Calculated properties

## Zr2Rh2In (space group P4/mbm)
r2SCAN results
resistivity times mean free path along worst axis: 15.0 ×10⁻¹⁶ Ω m²

## Hf2Zn2Ga (space group Cmmm)
r2SCAN results
resistivity times mean free path along worst axis: 22.6 ×10⁻¹⁶ Ω m²

## Ca4Ag3Al (space group Pmm2)
r2SCAN results
resistivity times mean free path along worst axis: 26.3 ×10⁻¹⁶ Ω m²

## PdPt4Zn (space group P-1)
r2SCAN results
resistivity times mean free path along worst axis: 13.4 ×10⁻¹⁶ Ω m²